DFT results

r²SCAN ΔSCF on r²SCAN+rVV10 geometries gives an N atom (in C3H8HfN; bonded to 2 C and Hf) of the adsorbed product of the step O-H* + (O)2Hf(NEtMe)2* → (O)3Hf(NEtMe)* + HNEtMe (earlier: Hf(NEtMe)4 binds at O-H and loses NEtMe as HNEtMe, then the grafted group loses NEtMe as HNEtMe to another O-H) on hydroxylated (001) surface of monoclinic HfO<sub>2</sub> with 7.6 bridging OH groups per nm² (0.95 nm⁻² coverage) (remark: its lab check passed, but had no case like this; the product may have lower forms) a N 1s BE (vs. E<sub>vac</sub> of the adsorbate-free surface, one-point calibration to experiment) of 402.73 eV.

HSE06 on r²SCAN geometries predicts that an O atom (bonded to 3 In; 3.09 Å from the defect) at an O vacancy with one H 2.9 Å away (charge -1; as H on metal; the missing O was bonded to 3 In and 1 Zn; the metals nearest to the vacant site are In at 1.9 Å, In at 2.1 Å, Zn at 2.2 Å, In at 2.2 Å and In at 3.6 Å) in amorphous In-Ga-Zn oxide (In:Ga:Zn = 4:1:1) (remark: such values missed their lab check; a learned potential made the glass; it may ionize in a larger cell; metals trap two of the electrons, and in HSE06 such forms are almost never as stable as charge +1) has an oxygen-17 quadrupolar coupling C_Q of 5.23 MHz.

r2SCAN predicts that carbon interstitial at the Si-core Lomer edge dislocation in silicon carbide (F-43m) (Burgers vector 1/2⟨110⟩, line along ⟨110⟩, glide plane (001), core structure: 5/7 ring, one defect per 12.3 Å of line) (remark: the crystal between the cell's cores is strongly sheared) has a core-centre distance of the minimum-energy site, charge +1 of 0.7 Å and an excess Voronoi volume of its most stable site in the clean dislocation core, for charge state +1 of 15.2 %.

PBEsol on HSE06 geometries predicts that an O vacancy with added H and F (charge +2; 2.9 Å into the amorphous InGaZnO4 from the interface; nearest its centre are Zn at 0.9 Å, F at 1.5 Å and O at 1.7 Å) in a stack of amorphous SiO<sub>2</sub> on an amorphous InGaZnO<sub>4</sub> substrate (remark: atoms' shifts narrowly missed their lab check; one small model of the interface; includes a wider rearrangement of the stack) has a defect-induced O 1s XPS binding energy shift in the initial-state approximation for the one atom of the lower-valued of 2 types located 3.8 Å from the center of the defect of 0.34 eV, a defect-induced initial-state O 1s binding-energy shift for one atom 3.8 Å from the defect center (higher-valued of 2 site types at that distance) of 0.74 eV, a defect-induced initial-state O 1s core-level shift for one atom 3.9 Å from the defect center of 0.90 eV, a defect-induced initial-state O 1s core-level shift for one atom 4.2 Å from the defect center of 0.57 eV, a defect-induced initial-state In 3d core-level shift for one atom 4.3 Å from the defect center of 0.49 eV and a defect-induced initial-state O 1s core-level shift for one atom 4.5 Å from the defect center of 0.56 eV.

r²SCAN on HSE06 geometries gives the Al<sub>Mg</sub>-Ti<sub>Mg</sub> complex in magnesia (charge +1, spin 1, about C2v symmetry, nucleus: O with 5 Mg at 2.08 to 2.12 Å and 1 Ti at 2.14 Å, 2.14 Å from the atom with the most spin, mean of 2 alike) (remark: in a test radical the isotropic part was over 25% off the all-electron value) an isotropic hyperfine parameter a for ¹⁷O of -2.74 MHz and an anisotropic part b of the ¹⁷O hyperfine interaction (A∥ = a<sub>iso</sub> + 2b) of -1.91 MHz.

rev-vdW-DF2 predicts that the band of the O-H stretch of OH bonded to two Zr (3 modes per cell) at the reacting site before the step O-H* + MoO2Cl2 → O-MoO2Cl* + HCl on hydroxylated m-ZrO<sub>2</sub>(001) surface at a bridging OH coverage of 7.5 nm⁻² (1.1 nm² surface cell) (remark: such values missed their lab check in r2SCAN+rVV10) has an intensity-weighted ⟨ν̃_harm⟩ of 3687 cm^-1.

r2SCAN predicts that an O atom (bonded to 3 In and 1 Zn; 3.88 Å from the defect) at an O vacancy holding one H (charge -1; as H on metal; the missing O was bonded to 3 In and 1 Zn; nearest metals In at 1.8 Å, In at 2.1 Å, Zn at 2.2 Å, In at 2.3 Å and Ga at 3.2 Å) in amorphous In-Ga-Zn oxide (In:Ga:Zn = 2:1:1) (remark: such values missed their lab check; a learned potential made the glass; it may ionize in a larger cell; metals trap two of the electrons, and in HSE06 such forms are almost never as stable as charge +1) has an oxygen-17 quadrupolar coupling C_Q of 3.38 MHz and a quadrupolar asymmetry parameter η<sub>Q</sub> of 0.14.

r2SCAN gives N_As defect near the interface between Al<sub>2</sub>O<sub>3</sub> and As-terminated In<sub>0.5</sub>Ga<sub>0.5</sub>As(001) (d = 3.8 Å into In<sub>0.5</sub>Ga<sub>0.5</sub>As, interface 1: upper As-term. In<sub>0.5</sub>Ga<sub>0.5</sub>As(001)/Al<sub>2</sub>O<sub>3</sub>) (remark: one site in one model; shallow levels aren't counted) a charge state stable throughout the band gap of In<sub>0.5</sub>Ga<sub>0.5</sub>As of 0.00 e.

PBE0-D3(BJ)/SMD//B3LYP-D4 gives cleavage of the Si–C bond in Si(OSiH<sub>3</sub>)(OH)<sub>2</sub>-CH<sub>3</sub>, a molecular model of low-k organosilicate glass, by aqueous H<sub>3</sub>PO<sub>4</sub> (direct mechanism with no adduct intermediate, 3 additional explicit waters, etchant concentration 1 mol/L) (remark: this method missed its lab check; a lower path may exist) an activation free energy at 25 °C (largest rise from the reactants or any earlier minimum) of 175.9 kJ/mol and a decadic logarithm of the Eyring–Polanyi rate per bond in s⁻¹ at 25 °C with etchant at 1 mol dm⁻³ of -18.0.

optB88-vdW//rev-vdW-DF2 gives the reaction Zr(CH3O)(MeCp)2(CH3)(g) + 5/2 [AlI3]2(g) + 9/2 H2(g) → ZrAl3(s) + Al(MeCp)(g) + Al(CH3)I2(g) + cyclo[C(CH2)CHCHCHCH](g) + CO(g) + 13 HI(g) (remark: this method missed its lab check, putting depositions too far uphill) a ΔE<sub>el</sub> for the reaction of 20.44 eV, a reaction free energy at 200 °C with each gas at 1 bar of 12.93 eV, a reaction free energy at 300 °C with each gas at 1 bar of 11.58 eV and a reaction free energy at 400 °C with each gas at 1 bar of 10.26 eV.

LAK on r²SCAN geometries predicts that an O atom (bonded to 4 In; 3.80 Å from the defect) at interstitial H (charge +1; as a hydroxyl; nearest metals In at 2.6 Å, In at 2.6 Å, In at 2.9 Å, In at 3.4 Å and In at 3.5 Å) in amorphous oxide of In and Zn in the atomic ratio 2:1 (remark: such values missed their lab check; a learned potential made the glass) has an oxygen-17 quadrupolar coupling C_Q of -0.58 MHz.

r²SCAN+rVV10//rev-vdW-DF2 predicts that SiH<sub>3</sub>Cl* → SiH<sub>2</sub>Cl* + H* on Cl-precovered, Si-terminated NiSi<sub>2</sub>(111) (9.5 Cl/nm²) (supercell area of 1.15 nm²) (remark: the same calculation in rev-vdW-DF2 missed its lab check on clean surfaces' barriers; the surface itself rearranges; the layer rearranges into a higher form than its reference, and a lower one may exist; it binds differently on the clean surface) has a difference in gas-referenced transition-state energy between the covered and clean surfaces (covered − clean) of 1.41 eV.

DD-RSH-CAM predicts that Br on As's site in luzonite Ga3AlAs4 (an ordered alloy) has a transition level ε(2+/0) measured from the VBM of 1.48 eV and a transition level ε(2+/0) measured down from the CBM of 0.41 eV.

PW6B95-D3(BJ)//ωB97X-D3(BJ) gives the gas-phase reaction BCl<sub>2</sub>OH + H<sub>2</sub>O → BCl(OH)<sub>2</sub> + HCl (remark: the same calculation in ωB97M-V missed its lab check on activation energies) an enthalpy of activation at 298 K (singlet pathway, from separated reactants) of 43.8 kJ/mol.

LAK on r²SCAN geometries gives an O atom (bonded to 4 In; 3.83 Å from the defect) at interstitial H (charge -1; as a hydroxyl; nearest metals Ga at 2.3 Å, In at 2.4 Å, Ga at 2.6 Å, In at 2.6 Å and In at 3.4 Å) in amorphous oxide of In and Ga in the atomic ratio 3:1 (remark: such values missed their lab check; a learned potential made the glass; it may ionize in a larger cell; metals trap two of the electrons, and in HSE06 such forms are almost never as stable as charge +1) an oxygen-17 quadrupolar coupling C_Q of 1.69 MHz.

HSE06 on r²SCAN+rVV10 geometries predicts that Mg- and Ta-codoped o-ZrO<sub>2</sub> (Pca2₁), Mg at 6.25% and Ta at 12.5% of the cation sublattice (stress-free, one SQS (Zr<sub>26</sub>Ta<sub>4</sub>Mg<sub>2</sub>O<sub>64</sub>), homogeneous switching, polar layers become spacers and spacers become polar) (remark: not checked against measurements; the band's highest image may be no saddle; may be too low, as this method's own top may lie elsewhere; another path to the same state is lower) has a barrier height for polarization switching of 15.0 meV per formula unit.

r²SCAN+rVV10//rev-vdW-DF2 predicts that SiH4 adsorbed on Ru/Si-terminated CsCl-type RuSi(110) precovered with 6.2 CO per nm² (supercell area of 0.97 nm²) (remark: the same calculation in rev-vdW-DF2 missed its lab check on clean surfaces; it may split as it lands) has an adsorption energy (negative values indicate binding) of -1.19 eV.

HISS gives the Zr<sub>Si</sub>-O<sub>i</sub> complex in alpha-quartz silicon dioxide (P3<sub>2</sub>21) (N↑ − N↓ equivalent to 0 μB at q = 0 and 1 μB at q = -1) (remark: a lower electronic state was found; the carrier changes its orbital on the way; one vibration describes it poorly; from an extrapolated curve; such barriers missed their lab check, and real ones can be far lower) a classical barrier to electron trapping by the defect in charge state 0, from configuration-coordinate curves of 0.05 eV.

self-consistent HSE06 on r²SCAN+rVV10 geometries gives a ferroelectric orthorhombic (Pca2_1) HfO<sub>2</sub> (001) film sandwiched between short-circuited LaO-terminated LaNiO<sub>3</sub>(001) electrodes (t = 8 cation planes, cubic perovskite LaNiO<sub>3</sub> electrode adopting the film lattice, abrupt interfaces, monodomain, P counted from cubic fluorite) (remark: not checked against measurements; the electrode is strained by up to 6.6%; an electrode reconstructed; a hybrid is unreliable in the metal) an electric field across the film thickness (negative when opposing the polarisation) of -3.9 MV/cm.

r2SCAN predicts that oxygen vacancy with 2 incorporated hydrogen atoms near the interface of amorphous HfO<sub>2</sub> on amorphous SiO<sub>2</sub> (1.2 Å into the a-HfO<sub>2</sub> from interface 1) (remark: one site in one model; the same calculation in HSE06 missed its lab check) has a thermodynamic charge-state transition energy (+2/0) measured from the valence band top of amorphous HfO<sub>2</sub> of 2.59 eV.

RPBE//rev-vdW-DF2 predicts that the reaction CHCHCHC* → CHCHC* + CH* on Mo/Si-terminated tetragonal MoSi2(110) (remark: not checked against measurements) has a ΔE<sub>rxn</sub> (species adsorbed separately) of -0.74 eV.

HSE06//r²SCAN+rVV10 predicts that Bi on 1L 1T-ZrS<sub>2</sub> (one adsorbed atom) (remark: the same calculation in r2SCAN+rVV10 missed its lab check on barriers) has a lowest-barrier direction's hop activation energy of 0.267 eV.

HSE06 (relaxed in HSE06) predicts that H in an interstitial position in amorphous In-Ga-Sn-Zn oxide (In:Ga:Sn:Zn = 2:1:1:2) (E<sub>F</sub> = E<sub>CBM</sub>, μ = ½E(H<sub>2</sub>)) (remark: a learned potential made the glass; not checked against measurements) has a standard deviation over samples of the formation energy at the most stable site, charge +1 of 0.20 eV and a SD over samples of E<sub>f</sub> at the most stable site (q = -1, hydride only at q = -1) of 0.31 eV.

ωB97M-V/SMD//B3LYP-D4 gives the aqueous cleavage of the Si-N bond of Si(OPO(OH)2)(OH)2-NHSiH3 (a cluster model of nitride in phosphoric acid) by HF with H3PO4 (explicit solvation by 3 extra waters, 1 molar etchant in preassociated form, associative channel) (remark: this method missed its lab check) an IM3 adduct electronic energy (vs. free reactants) of -127.4 kJ/mol, a TS4 electronic energy relative to infinitely separated reactants (Si-N bond scission) of -94.8 kJ/mol and an electronic energy of the product complex relative to the isolated reactants of -159.3 kJ/mol.